Simulation summary

1. methylated amorphous SiO2 (a model of SiOCH), with 2.8 Si-CH3 and 1.4 OH per nm², reaction O-H* + SiMe3(NHSiMe3) → O-SiMe3* + SiMe3(NH2) (SiMe3(NHSiMe3) = hexamethyldisilazane), 1.45 nm² cell, gas at 10 Pa: transition-state theory on optB88-vdW//r²SCAN+rVV10 (remark: not checked against measurements; one patch of a glass that a learned potential made; the slab may have a lower form) lg(k_des/s⁻¹) for gaseous product desorption, T = 250 °C 12.8